Computed values

* TiPdZn (I4mm): r2SCAN meta-GGA bulk modulus 148 GPa
* monoclinic La3Pd2Zn4 (C2/m): r2SCAN meta-GGA bulk modulus 66 GPa
* NiCu2Al3 (P4/mmm): r2SCAN meta-GGA bulk modulus 150 GPa
* orthorhombic ScZr2Cu3Al3 (Amm2): r2SCAN meta-GGA bulk modulus 123 GPa
* orthorhombic Ca2Ru2Ga (Immm): r2SCAN meta-GGA bulk modulus 88 GPa
* monoclinic YSiF7 (P2_1/c): r2SCAN meta-GGA bulk modulus 71 GPa
* tetragonal TaCo2Al5 (I4/mmm): r2SCAN meta-GGA bulk modulus 162 GPa
* Mn2TiGa (P4/mmm): r2SCAN meta-GGA bulk modulus 108 GPa
* tetragonal Cu5SiSb (P4/mmm): r2SCAN meta-GGA bulk modulus 124 GPa
* orthorhombic Bi2OS2 (Ibam): r2SCAN+rVV10 bulk modulus 51 GPa
* trigonal BaCaGa2Al2 (P-3m1): r2SCAN meta-GGA bulk modulus 43 GPa
* tetragonal MgRh3In2 (P4/mmm): r2SCAN meta-GGA bulk modulus 155 GPa